We ran SevenNet-0 (machine-learned potential) on tetragonal HfAg$_{5}$ (P4/mmm) and found that its average volume per atom is 18.7 Å³/atom.
We ran HSE06 hybrid DFT on hexagonal Nb$_{2}$Cr$_{3}$Si (P6$_{3}$/mmc) and found that its B$_{0}$ is 253 GPa.
When a neutral vanadium-site vacancy in trigonal TiVInC (P$\bar{3}$m1) (32-atom simulation cell) is calculated with r2SCAN meta-GGA, the density of states within about 0.4 eV of the Fermi energy is 0.424 states/eV per atom, the near-E$_{F}$ spin polarization is 2.11 %, the net magnetic moment of the simulation cell (spin only) is 1.679 μ_B and the maximum local spin moment is 0.659 μ_B.
When a two-dimensional (2D) nanosheet of rhombohedral La$_{2}$GeI$_{2}$ (R$\bar{3}$m) (1L nanosheet) is calculated with rev-vdW-DF2, the formation enthalpy is -1.44 eV/atom.
We ran HSE06 hybrid DFT on Zr substituting for Y (7-fold site) in rhombohedral Y$_{4}$Ir$_{2}$Pd (R$\bar{3}$m) (sublattice concentration 1/16) and found that its density of states within about 0.4 eV of the Fermi energy is 0.433 states/eV per atom.
When Na2OsRuF12 (C2) is calculated with DFT (PBEsol), the density ρ is 3.965 g/cm³, the mean nearest-neighbour (NN) spacing is 1.929 Å, the unit-cell edge length a is 11.28 Å, the b-axis length is 9.044 Å, the c lattice constant is 5.234 Å and the lattice parameter β (conventional cell) is 117.5 deg.
When monoclinic RhAgTe$_{4}$(100) surface (P2/m) (d$_{slab}$ = 15.4 Å) is calculated with r2SCAN meta-GGA (remark: doubtful), the work function is 5.18 eV.
We ran DFT (PBEsol) on a (110) film of Fe2Ge (about 11 Å thick, with Mn for the outermost Fe) and found that its density of states within about 0.2 eV of the Fermi energy is 0.920 states/eV per atom, its near-E$_{F}$ spin polarization is -0.59 % and its maximum local spin moment is 2.227 μ_B.